Computed values

When ZrOTe [P4/nmm] is calculated with r2SCAN+rVV10 with HSE06 band edges (remark: only lower bounds), the p-type limit of EF − EV is -0.35 eV and the EC − EF at the n-type dopability limit is -0.36 eV.
When the (110) facet of SrAu2O4 (strontium gold oxide) [#88] (top layer a half-occupied layer of Au, then O) is calculated with r²SCAN, the outward displacement of the outermost Au atoms relative to the slab centre is -0.59 Å.
We ran r2SCAN with HSE06 band edges on a Va(S) center in AsCuGa2S2 [#119] and found that its (0/-1) acceptor level above the valence band is 0.60 eV, its (0/-1) acceptor level below the conduction band is 0.56 eV, its (-1/-2) double acceptor level above the valence band is 1.16 eV and its (-1/-2) double acceptor level below the conduction band is 0.01 eV.
We ran r2SCAN+rVV10 on the (001) facet of Cd3Se2Te [#43] (top layer a half-occupied layer of Cd, then TeSe2) and found that its average surface energy is 0.52 J/m² and its isotropic part of the mean tensile surface stress is 0.1 N/m.
When Al on Zr's site in ZrOS [P213] is calculated with DD-RSH-CAM (remark: further charges may be stable), the (0/-1) acceptor level above the valence band is 0.65 eV and the (0/-1) acceptor level below the conduction band is 3.19 eV.
We ran r²SCAN on the (10-10) facet of hcp thallium metal (top layer Tl, then Tl) and found that its surface energy per unit area is 0.43 J/m². Measurements on Tl (phase not stated) find a mean surface energy of 0.562 J/m² (525 to 559 K).
When the (0001) surface of Ti [P6/mmm] (ending in half a plane of Ti over 2 Ti) is calculated with r²SCAN, the outward displacement of the outermost Ti atoms relative to the slab centre is -0.23 Å.
We ran HSE on Ca on W's site in CaWO4 [I41/a] and found that its (0/-1) acceptor level above the valence band is 2.22 eV, its (0/-1) acceptor level below the conduction band is 3.46 eV, its (-1/-2) double acceptor level above the valence band is 2.57 eV, its (-1/-2) double acceptor level below the conduction band is 3.12 eV, its (-2/-4) transition level above the valence band is 2.86 eV and its (-2/-4) transition level below the conduction band is 2.83 eV.
When Ti vacancy in Ti2FePtSb2 [I-42d] is calculated with r2SCAN with HSE06 band edges (remark: further charges may be stable), the (-3/-4) transition level above the valence band is 1.02 eV and the (-3/-4) transition level below the conduction band is 0.57 eV.
We ran r²SCAN on the (101) surface of SrCa2Zn4 [Immm] (ending in Ca over Zn) and found that its workfunction is 2.96 eV.
We ran r2SCAN+rVV10 on the (201) facet of stibnite antimony sulfide [#62] (top layer S, then 2 Sb) and found that its occupied surface-state level above the bulk VBM is 0.10 eV, its depth of empty surface states below the conduction band minimum is 0.14 eV and its direction-averaged surface stress (tensile positive) is 0.2 N/m.
We ran HSE on the (01-12) facet of Ti2Ru3As2 (titanium ruthenium arsenide) [#160] (top layer a half-occupied layer of Ru, then 2 Ti, from the bulk band edges) and found that its electron affinity (EA) is 2.89 eV.
We ran r2SCAN with HSE06 band edges on an Al(Ge) center in olivine-type GeMg2S4 and found that its (0/-1) acceptor level above the valence band is 0.74 eV and its (0/-1) acceptor level below the conduction band is 2.76 eV.
We ran HSE on the (110) facet of C10H10N8Ni [#2] (top layer H, then a half-occupied layer of C6H4N6, C, HN, C, H, Ni, H, N, CHN, H, CH, C3HN2, C3HN2, CH, H, CHN, N, H, Ni, H, C, HN, C, H, C6H4N6, H, C and N, from the bulk band edges) and found that its IP is 6.37 eV.
When a Va(Se) center in BCuSe2 [#33] (site 4a at 0.11 0.14 0.61, in the growth that favours it most) is calculated with r2SCAN with HSE06 band edges (remark: further charges may be stable), the defect formation enthalpy with the Fermi energy at midgap is 1.64 eV.
When the (20-1) facet of La4CuO7 (lanthanum copper oxide) [#12] (top layer O, then La) is calculated with r²SCAN, the sphere-integrated magnetic moment of the topmost copper atoms is 0.42 Bohr magnetons.
We ran r2SCAN with HSE06 band edges on a La(Ba) center in Ba5FO12V3 [#176] (site 4f at 1/3 2/3 0.0) (remark: further charges may be stable) and found that its PL band width W(300 K) for hole capture by the 0 state is 0.44 eV.
When an Er(Sb) center in AuO3Sb [#12] (in equilibrium with the phases into which the crystal would decompose) is calculated with r2SCAN with HSE06 band edges (remark: further charges may be stable; The perfect crystal gains by a distortion that a defect or a carrier set off in another calculation, so it is probably unstable at 0 K, and these numbers are for the undistorted form), the defect formation enthalpy with the Fermi energy at midgap is 2.54 eV.
When the (01-12) facet of yttrium scandate [#148] (top layer O, then O and Y) is calculated with r²SCAN, the surface energy per unit area is 1.23 J/m².
We ran HSE on a Si(Al) center in Ga3AlP4 (gallium aluminum phosphide) [#121] and found that its (+1/0) donor level above the valence band is 2.24 eV and its (+1/0) donor level below the conduction band is 0.04 eV.
We ran r²SCAN on the (001) facet of GdNiGe3 (gadolinium nickel germanide) [#65] (top layer NiGe2, then GdGe) and found that its workfunction is 5.05 eV.
When the (100) surface of Sc2Pt2In [P4/mbm] (ending in In over Pt) is calculated with r²SCAN, the workfunction is 4.24 eV.
We ran r2SCAN+rVV10 on BTaTe [#166] and found that its energy of exfoliation is 28.5 meV/Å^2, its per-atom exfoliation energy is 45 meV/atom, its single-layer electronic density of states at the Fermi energy is 0.16 per eV per atom, its monolayer work function is 4.14 eV and its geometric thickness of one layer (without vdW radii) is 7.05 Å.
When the (01-12) facet of InGaO2 (indium gallium oxide) [#166] (top layer O, then InGa) is calculated with r²SCAN, the workfunction is 5.02 eV.